{"compound": "cubic (SF3)(BF4)", "space_group": "#198", "method": "HSE06 hybrid DFT", "calculated band gap Eg [eV]": 8.08}
{"compound": "SiB4O8", "space_group": "I-4", "method": "DD-r2SCANH", "calculated band gap Eg [eV]": 10.19}
{"compound": "triclinic Sb8O8BrCl3F4", "space_group": "#1", "method": "HSE06 hybrid DFT", "calculated band gap Eg [eV]": 3.96}
{"compound": "trigonal Al2Ti2SnSi2O13", "space_group": "#149", "method": "DD-RSH-CAM with spin-orbit coupling", "calculated band gap Eg [eV]": 6.68}